Simulation summary

[r²SCAN+rVV10] aniline adsorbed on AlN(10-10), with one F on each top Al and one H on each top N, coverage 1.08 per nm², intact: deformation energy of the surface = 0.11 eV, deformation energy of the adsorbate = 0.02 eV, interaction energy of the deformed adsorbate and surface = -1.00 eV, nonlocal dispersion term of the adsorption energy = -0.37 eV